Calculated properties

La4ZnIn2 (space group R-3m) by r2SCAN meta-GGA → largest local spin moment inside an integration sphere 0.18 Bohr magnetons
FePd2Pt6 (space group P42/mnm) by r2SCAN meta-GGA → magnetization 0.51 T, Fermi-level spin polarization -9 %
CrAgRbTe₃ (space group P2₁/m, No. 11) by r2SCAN+rVV10 → bare plasma frequency ωpl 2.02 eV, Fermi velocity vF (rms) 4.07 ×10⁵ m/s, resistivity–mean free path product (ρλ) 53.1 ×10⁻¹⁶ Ω m², smallest intraband plasma frequency 0.39 eV, ωp,max 3.02 eV, product of bulk resistivity and mean free path (ρ0λ) along the optimal axis 24.6 ×10⁻¹⁶ Ω m²
C3H3O3N2Br (space group P21/m) by r2SCAN+rVV10 → 46 component of the elastic stiffness tensor in Voigt notation -0.2 GPa
TiGeSi (space group Cmcm, No. 63) by r2SCAN meta-GGA → real permittivity ε′ at 633 nm 14, ε″(633 nm) 24
Sn₅TlBr₁₂ (space group C2/m, No. 12), 119Sn Mössbauer effect by r2SCAN+rVV10 → average isomer shift relative to CaSnO₃ or SnO₂ 4.01 mm/s
GaV₄MgC₂ (space group P6̄m2, No. 187) by r2SCAN meta-GGA → V/N 12.5 Å³/atom
AuZn₂Te₃ (space group Cc, No. 9) by r2SCAN+rVV10 → bare plasma frequency ωpl 2.73 eV, Fermi velocity vF (rms) 4.62 ×10⁵ m/s, resistivity–mean free path product (ρλ) 32.8 ×10⁻¹⁶ Ω m², smallest intraband plasma frequency 2.50 eV, ωp,max 3.06 eV, product of bulk resistivity and mean free path (ρ0λ) along the optimal axis 25.4 ×10⁻¹⁶ Ω m²